Formula & Symmetry & Case & Theory & Remark & Result \\
\hline
cubic MgHfZn$_2$ & Fm$\bar{3}$m & cell parameters taken from MgTiZn$_2$ & DFT (r2SCAN) & - & electron-phonon coupling constant λ 0.197; electron mean free path (EMFP) at 300 K 16.73 nm \\
trigonal Zr$_3$WIn$_2$C$_2$ & P3m1 & - & DFT (r2SCAN) & doubtful & electron-phonon coupling constant λ 0.288 \\
monoclinic WV$_3$Si$_3$Ge & Pm & - & DFT (r2SCAN) & - & electron-phonon coupling constant λ 0.489; electron mean free path (EMFP) at 300 K 4.173 nm \\
orthorhombic CuAl$_5$ & Pmmm & - & DFT (r2SCAN) & - & electron-phonon coupling constant λ 0.427; electron mean free path (EMFP) at 300 K 16.12 nm \\
cubic TaNi$_4$Cu & F$\bar{4}$3m & - & DFT (r2SCAN) & - & electron-phonon coupling constant λ 0.267; electron mean free path (EMFP) at 300 K 5.048 nm \\
orthorhombic ordered W$_{0.125}$Mo$_{0.875}$ & Cmmm & - & DFT (PBEsol) & - & electron-phonon coupling constant λ 0.405; electron mean free path (EMFP) at 300 K 12.87 nm \\
monoclinic MgPt$_2$Si$_2$ & C2/m & - & DFT (r2SCAN) & - & electron-phonon coupling constant λ 0.433; electron mean free path (EMFP) at 300 K 8.068 nm \\
orthorhombic LaAl$_3$ & Pmmn & - & DFT (PBEsol) & - & electron-phonon coupling constant λ 0.378; electron mean free path (EMFP) at 300 K 8.017 nm \\
C15 LuIr$_2$ & - & - & DFT (r2SCAN) & - & electron-phonon coupling constant λ 0.424; electron mean free path (EMFP) at 300 K 3.293 nm \\
rock-salt ZrC & Fm-3m & - & DFT (r2SCAN) & - & electron-phonon coupling constant λ 0.197; electron mean free path (EMFP) at 300 K 20.27 nm \\
orthorhombic ordered Ta$_{0.25}$Nb$_{0.75}$Mo & Pmm2 & - & DFT (r2SCAN) & - & electron-phonon coupling constant λ 0.940; electron mean free path (EMFP) at 300 K 1.978 nm \\
orthorhombic TaHf$_2$MoCo$_2$ & Fmm2 & - & DFT (r2SCAN) & - & electron-phonon coupling constant λ 0.953; electron mean free path (EMFP) at 300 K 1.601 nm \\